Simulation summary

Within LDA on r2SCAN+rVV10 geometries, Mg in place of Ga at the 180° domain wall on (21-30) in wurtzite GaN (an IDB* with a kink every 2½ cells, whose step moves those kinks, charge -1, one defect per 87 Å² of wall) (remark: not checked against measurements; uncorrected for its images' field, which can attract the wall) is found to have a defect binding energy at the domain wall, where positive values favor binding of 0.093 eV and a defect energy offset between the two domains, magnitude of 0.000 eV. Within binary-encounter-Bethe (BEB) theory on Hartree-Fock orbitals with an ωB97M-V threshold, gaseous GeH2(NMe2)2 (name: bis(dimethylamino)germane) (remark: not checked against measurements) is found to have a total electron-impact ionization cross section at 10 eV of 0.410 Å², a total electron-impact ionization cross section at 12 eV of 1.04 Å², a total electron-impact ionization cross section at 15 eV of 2.60 Å², a total electron-impact ionization cross section at 20 eV of 6.69 Å², a total electron-impact ionization cross section at 30 eV of 13.0 Å² and a total electron-impact ionization cross section at 50 eV of 18.3 Å². The band of the antisymmetric deformation of CH3 bonded to Si (4 modes per cell) at the reacting site after the step O-H* + SiMe2(NMe2)2 → O-SiMe2(NMe2)* + HNMe2 on hydroxylated monoclinic HfO2(-111), with 2.3 terminal OH and 2.3 bridging OH per nm² (1.3 nm² cell) was studied in PBEsol (remark: not checked against measurements; the product may have lower forms; rough, from few k-points), where its infrared intensity per cell, sum of the two in-plane polarizations equals 17 km/mol. Within scalar-relativistic PBE0, the isolated neutral K–Zr diatomic system (lowest-energy state found, separate α and β spatial orbitals) (remark: unlike r2SCAN's) is found to have a twice the total spin projection (2S_z) at 0.25 Å of 3 and a twice the total spin projection (2S_z) at 1.2 Å of 3.